Computed values

Boltzmann equation in PET-MAD, on a structure that the potential relaxed and DFT didn't run on orthorhombic MgSiN2, temperature: 300, grain: 1000 finished: mean lattice thermal conductivity in grains of 1000 nm at 300 K by the Boltzmann equation in a learned potential = 39.69 W/(m K)